[r2SCAN shifted to the HSE06 gap] La₂SrS₂F₄ in I4/mmm: theoretical offset of the absorption onset above the band gap = 0.78 eV, direct absorption edge (α = 10 μm⁻¹) = 4.32 eV, direct-transition absorption coefficient α(589 nm) = 0.00 per μm, maximum theoretical PV efficiency for a 0.5-micrometer-thick absorber (direct absorption only) = 1.7 %